Simulation summary

With DFT-PBEsol, we obtain for Ga7NP3As3 (R3m, no. 160) (remark: without LO-TO splitting) a highest optical phonon frequency at Γ of 574 1/cm.